{"formula": "NbSiC₂", "sg": "P3m1", "xc": "DFT (PBEsol)", "DOS near E_F (about ±0.4 eV) [states/eV per atom]": 0.367}
{"formula": "Cs₂AgTiF₆", "sg": "Fm-3m", "xc": "SevenNet-l3i5 (machine-learned potential)", "formation energy per atom [eV per atom]": -2.77}
{"formula": "Fe₃Co₂Ni", "sg": "Cmmm", "case": "(100) face, 3.9 Å slab", "xc": "DFT (PBE)", "vacuum work function [eV]": 4.72}
{"formula": "Co3Au", "sg": "Pm-3m", "xc": "EAM (force field)", "volume [Å^3/atom]": 12.6}
{"formula": "HfZr₂N₃", "sg": "I4/mmm", "case": "(001) face, 6.8 Å slab", "xc": "DFT (PBE)", "remark": "doubtful: it includes the strain energy of another functional's geometry", "surface energy σ [J m-2]": 1.44}
{"formula": "LaYO₃", "sg": "P-3m1", "case": "F_O (next to 4 Y), x_F = 16.7%", "xc": "DFT (PBEsol)", "remark": "doubtful", "total spin moment per cell [Bohr magnetons]": 0.223, "max. atomic spin moment m_s [Bohr magnetons]": 0.028}
{"formula": "H4FeO2Cl2", "sg": "C2/m", "xc": "DFT (PBE)", "max. atomic spin moment m_s [Bohr magnetons]": 3.566}
{"formula": "Ga2AlP2As", "sg": "Cm", "case": "(010) surface, 7.8 Å film", "xc": "DFT (PBEsol)", "average nearest-neighbor distance ⟨d_NN⟩ [Å]": 2.350, "vertical distance between the film's topmost and bottommost nuclei [Å]": 6.478, "shortest interatomic contact [Å]": 2.322}
{"formula": "PbSn₄Se₅", "sg": "I4/mmm", "xc": "DFT (PBE)", "isotropic shear modulus μ (Hill approximation) [GPa]": 28.14, "Hill Young's modulus E_H [GPa]": 70.64, "elastic tensor component C11 [GPa]": 84.22, "elastic tensor component C12 [GPa]": 48.44, "elastic tensor component C13 [GPa]": 11.56}
{"formula": "HfZrTiN₃", "sg": "Imm2", "case": "Ti_Hf[0], supercell size: 30 atoms", "xc": "r²SCAN+SOC", "DOS near E_F (about ±0.4 eV) [states/eV per atom]": 0.396}
{"formula": "SnSi₅C₆", "sg": "R3", "xc": "DFT (PBE)", "unit-cell parameter a [Å]": 5.504, "c [Å]": 15.64}
{"formula": "Ge₄H", "case": "two-dimensional (2D) nanosheet, chlorine replacing the outermost hydrogen", "xc": "MS2", "theoretical electronic band gap [eV]": 0.38}